At the r2SCAN+rVV10 level, P63mc GaN(10-10) on I-42m Zr3GeO8(001) shows an ideal work of separation of 1.44 J m⁻², a closest atomic contact across the interface of 1.92 Å and an interface dipole of -0.22 eV.